- orthorhombic RhGaS [Pmn2_1, #31], -1% [010] uniaxial strain: AM05 E_strained − E_unstrained 0.835 meV atom⁻¹, uniaxial tensile stress (negative in compression) -1.675 GPa
- rhombohedral cadmium metastannate, (10-10) biaxial strain, ε = +1.2%: r²SCAN E_strained − E_unstrained 2.464 meV atom⁻¹, average in-plane stress (tensile positive) 2.512 GPa
- In2Si2O7 [C2/m], +2% uniaxial strain along [001]: optB86b-vdW E_strained − E_unstrained 1.978 meV atom⁻¹, uniaxial tensile stress (negative in compression) 2.872 GPa
- rhombohedral Mg2Cd3S3Se2 [R3m, #160], (0001) biaxial strain, ε = -1.5%: OFR2 E_strained − E_unstrained 4.123 meV atom⁻¹, average in-plane stress (tensile positive) -1.429 GPa
- CaMg2Sb2 [P-3m1], +0.5% uniaxial strain along [11-20]: r²SCAN E_strained − E_unstrained 0.156 meV atom⁻¹, uniaxial tensile stress (negative in compression) 0.366 GPa
- K2NiF4-type Rb2MgF4 [I4/mmm], +2% uniaxial strain along [100]: AM05 E_strained − E_unstrained 1.053 meV atom⁻¹, uniaxial tensile stress (negative in compression) 1.194 GPa
- trigonal Sr3TiAl2O9 [P-3m1, #164], (0001) biaxial strain, ε = +0.5%: MACE-MPA-0 (machine-learned potential) E_strained − E_unstrained 0.503 meV atom⁻¹, average in-plane stress (tensile positive) 1.383 GPa
- monoclinic Y2AlInO6 [Cm, #8], (100) biaxial strain, ε = -2%: PET-MAD-S 1.6 (machine-learned potential) E_strained − E_unstrained 9.032 meV atom⁻¹, average in-plane stress (tensile positive) -5.726 GPa
- BaCaNi [P21/m], -2% uniaxial strain along [100]: SevenNet-0 (machine-learned potential) (remark: doubtful: it relaxed to a cell whose proportions differ from the given one's by over 8%) E_strained − E_unstrained 0.710 meV atom⁻¹, uniaxial tensile stress (negative in compression) -0.325 GPa
- cubic Sr6ZrO8 [Fm-3m, #225], +1.5% [111] uniaxial strain: rigid-ion Morse (force field) E_strained − E_unstrained 1.102 meV atom⁻¹, uniaxial tensile stress (negative in compression) 1.341 GPa
- rhombohedral Ca4N2ClI [R-3m, #166], (11-20) biaxial strain, ε∥ = +2.4%, ε⊥ = 0: GAM E_strained − E_unstrained 8.064 meV atom⁻¹, average in-plane stress (tensile positive) 2.538 GPa
- wurtzite gallium(III) nitride [P6_3mc, #186], +2.4% [1-100] uniaxial strain: Tersoff (force field) E_strained − E_unstrained 5.308 meV atom⁻¹, uniaxial tensile stress (negative in compression) 6.295 GPa